At the RPBE ΔSCF on r2SCAN+rVV10 geometries level, a surface Ir atom (bonded to 9 Ir, and to Br of the adsorbate; 1.2 Å below the adsorbate-free surface's top heavy atom; one of 5 alike) beside reacted TiBr4 (split into Br3Ti (on Ir and O) and Br (on Ir)) on O-covered Ir(111) (0.25 ML, fcc sites, 2×2) (coverage 0.98 per nm²) (remark: its lab check passed, but had no case like this; other products may be lower) shows an Ir 4f7/2 BE (vs. E_F, one-point calibration to experiment) of 60.49 eV and a ΔE_B(Ir 4f7/2) relative to the substrate line of -0.32 eV.